| compound | symmetry | method | static dielectric constant κ |
|---|---|---|---|
| InN2Sc | P3m1 | DFT-PBEsol | 13 |